{"formula": "NiCu9Au2", "sg": "P-1", "xc": "r2SCAN meta-GGA", "mean Bader basin volume (Ni) [Å³]": 11.5, "mean Bader basin volume (Cu) [Å³]": 11.4, "mean Bader basin volume (Au) [Å³]": 17.6}
{"formula": "F7 K2 Pu1", "sg": "C2/c", "xc": "r2SCAN+U", "mean Bader basin volume (K) [Å³]": 19.0, "mean Bader basin volume (Pu) [Å³]": 13.0, "mean Bader basin volume (F) [Å³]": 14.0}